[r²SCAN] bromine-terminated silicon (100) in the 2×1 reconstruction (one Br at each end of every dimer), one impact of a neutral 5 eV H atom, incident along the surface normal, on a trajectory passing 0.93 Å from the Br atom 2.1 Å above the top and 0.70 Å from the Si atom at the top, substrate at 0 K, at the moment of maximum force on the projectile (remark: not checked against measurements; one trajectory, not a mean): system potential energy measured from that of the unperturbed target and the free projectile = 4.24 eV